Calculations on migration of the Ga interstitial in nickel silicide (Ni₂Si) [Pnma] (cell setting with b < a < c) with PBEsol on r²SCAN geometries (remark: not checked against measurements) yield an E_int − E_min, with E_int for the true interstitial and E_min for the lowest-energy form, on a host site of 0.96 eV.